Computed values

Bi adatom on free-standing 1H-MoS$_2$ monolayer with a θ = 21.8° 5-7 tilt GB featuring S-S bonds, relaxed adsorption geometry by r2SCAN+rVV10 -> atoms-in-molecules (AIM) charge on Bi 0.57 e, Hirshfeld magnetic moment of Bi 1.71 μ_B, N↑ − N↓ 1 μ_B, shortest Bi–S distance d$_{min}$ 2.55 Å
SiC (silicon carbide) [P6$_3$mc], substitutional Bi on the Si site at the (5,3) triple Shockley stacking fault on the (0001) plane, 4H polytype, Zhdanov stacking sequence running towards the silicon face, in the +1 charge state by r2SCAN (VASP) -> Bader charge of Bi at the site nearest the fault plane 1.3 e, minimum Bi–C separation for the site nearest the fault plane 2.137 Å, off-site shift Δr(Bi) at the site closest to the fault 0.00 Å, Q$_{Bader}$(Bi), far from the fault 1.3 e, shortest Bi–C bond length far from the fault 2.139 Å, off-site shift Δr(Bi) at a site remote from the fault 0.00 Å
Bi_i in amorphous Si$_3$N$_4$, in charge state +1, mean value across supercells by r²SCAN (remark: a learned potential made the glass; the guest binds to a flaw of the glass in some cells) -> Bader charge of bismuth (Bi) at the beginning of the diffusion hop 1.43 e, net spin moment at the start of migration 0 μ_B, distance from Bi to its nearest atom at the start of migration 2.29 Å, E$_{strain}$(IS) of the amorphous host, migration 4.11 eV
single Bi adatom on a free-standing pristine 1H-MoTe$_2$ monolayer, relaxed adsorption geometry by r2SCAN+rVV10 -> atoms-in-molecules (AIM) charge on Bi 0.08 e, Hirshfeld magnetic moment of Bi 2.37 μ_B, N↑ − N↓ 3 μ_B, shortest Bi–Te distance d$_{min}$ 3.57 Å
an extra Bi atom in fluorosilicate glass (SiOF) with 7% F, charge 0, mean over cells by r²SCAN (remark: the glass is a bond-switching model; charge or spin leaves the guest in some cells) -> Bader charge of bismuth (Bi) at the saddle point of the diffusion hop 0.19 e, net spin moment at the migration saddle point 3 μ_B, minimum Bi–neighbour separation at the saddle point of the migration path 2.80 Å, E$_{strain}$ of the glass (transition state of migration) 1.07 eV
one Bi atom on free-standing monolayer 1H-WS2 with a vacancy of one W and three of its S neighbours (cut from the upper face), where it lands from above by r2SCAN+rVV10 -> atoms-in-molecules (AIM) charge on Bi 0.39 e, Hirshfeld magnetic moment of Bi 0.04 μ_B, N↑ − N↓ 1 μ_B, shortest Bi–W distance d$_{min}$ 2.84 Å
isolated Bi atom on suspended single-layer h-BN containing a hexavacancy (one hexagonal ring removed), relaxed adsorption geometry by r2SCAN+rVV10 -> atoms-in-molecules (AIM) charge on Bi 0.62 e, Hirshfeld magnetic moment of Bi 0.82 μ_B, N↑ − N↓ 1 μ_B, shortest Bi–N distance d$_{min}$ 2.17 Å
single Bi atom on Se-deficient freestanding monolayer 1T-HfSe$_2$, one Se atom removed from the top surface, relaxed adsorption geometry, approach from above by r2SCAN+rVV10 -> atoms-in-molecules (AIM) charge on Bi -0.51 e, Hirshfeld magnetic moment of Bi 0.43 μ_B, N↑ − N↓ 1 μ_B, shortest Bi–Hf distance d$_{min}$ 2.97 Å
one Bi atom on a free-standing pristine ZrS$_2$ monolayer with the octahedral 1T structure, relaxed adsorption geometry by r2SCAN+rVV10 -> atoms-in-molecules (AIM) charge on Bi 0.75 e, shortest Bi–S distance d$_{min}$ 2.56 Å, shortest Bi–Zr distance d$_{min}$ 3.09 Å
single Bi atom on freestanding 1H-WSe$_2$ monolayer with two adjacent Se vacancies in the top Se layer, relaxed adsorption geometry, approach from above by r2SCAN+rVV10 -> atoms-in-molecules (AIM) charge on Bi 0.14 e, Hirshfeld magnetic moment of Bi 0.19 μ_B, N↑ − N↓ 1 μ_B, shortest Bi–W distance d$_{min}$ 2.85 Å
Bi adatom on porous free-standing graphene lacking one six-atom ring, with 6 in-plane O atoms taking the place of the rim atoms, relaxed adsorption geometry by r2SCAN+rVV10 -> atoms-in-molecules (AIM) charge on Bi 0.05 e, Hirshfeld magnetic moment of Bi 2.83 μ_B, N↑ − N↓ 3 μ_B, shortest Bi–O distance d$_{min}$ 3.79 Å
GaSb (gallium antimonide) [F$\bar{4}$3m], Bi replacing Sb at the coherent twin interface with (111) twin plane, ortho-twin, in the 0 charge state by r²SCAN -> Bader charge of Bi at the site nearest the fault plane -0.30 e, nearest-neighbor distance of Bi on the site nearest the fault plane 2.718 Å, Q$_{Bader}$(Bi), far from the fault -0.30 e, Bi nearest-neighbour distance far from the fault plane 2.716 Å, ΔV$_{rel}$ at a site remote from the fault plane 5.9 Å^3
Si (silicon) [Fd$\bar{3}$m], decohesion at a (111) layer of bismuth atoms substituting for silicon, 1.95 Bi atoms/nm² (1 per 4 primitive in-plane cells), charge-neutral supercell, cleavage plane between atomic layers 2.36 Å apart, Bi in the crystal prior to cleavage by r²SCAN -> partial charge on bismuth from Bader analysis -0.26 e, closest Bi-Si contact 2.607 Å, length increase ΔL perpendicular to the sheet 0.14 Å